Simulation summary

## tetragonal Cu2TiPd [#123]
revTPSS results
total magnetic moment per atom: 0.33 Bohr magnetons per atom

## tetragonal BaCaGe2O6 [#123]
rigid-ion Morse (force field) results
remark: without LO-TO splitting
highest phonon wavenumber at q = 0 (without LO–TO splitting): 802 cm⁻¹

## trigonal GaAlN2 [#156]
SevenNet-0+D3(BJ) (machine-learned potential) results
average volume per atom: 10.9 Å3/atom

## tetragonal hafnium titanate [#119]
PBE results
hole conductivity effective mass (directional harmonic mean): 2.551 m_0